Calculated properties

| Compound | Space group | Method | Result |
|---|---|---|---|
| orthorhombic B1 Nb1 Ru1(211) surface | Pmma | r²SCAN | surface energy 3.00 J/m² |
| tetragonal B2 Be1 P4 Si1 | I-4 | GW (G0W0 from r²SCAN) | calculated band gap 1.91 eV |
| ErNiO$_3$ perovskite | P2$_1$/c | r²SCAN+U | formation energy -2.56 eV per atom |
| Sc2AsSe | P4/mmm | r²SCAN | shear modulus 61 GPa; Young's modulus 149 GPa |
| alpha-Ge | - | HSE06 | calculated least direct gap 0.77 eV |
| tetragonal As5 Hf1 Ta4 | I4$_1$md | r²SCAN+rVV10 | formation energy -0.73 eV per atom |
| triclinic B7 F2 N7 Na1 O2 P1 | P-1 | r²SCAN+rVV10 | magnetic moment 0.00 μB per atom |
| trigonal Cu1 Pd1 Te2 | P-3m1 | PBEsol | volume 20.4 Å³ per atom |